- yttrium ad-atom on a single freestanding sheet of 2H-phase WS2: rev-vdW-DF2 (remark: the same atoms are lower as another defect; not checked against measurements) binding energy of the free neutral atom to the sheet (positive if bound) 1.97 eV